Formula, Symmetry, Case, Theory, Computed energy band gap [eV]
Cs2NiSb2, "Cmcm, No. 63", -, HSE06, 1.39
Ra3(O2)F4, C2/m, start: r²SCAN, GW (G₀W₀@r2SCAN), 5.66